DFT results

Calculations on the (010) surface of GaAl2As2Sb [Cm] (4.2 Å film) with DFT-PBE yield an IP of 5.34 eV.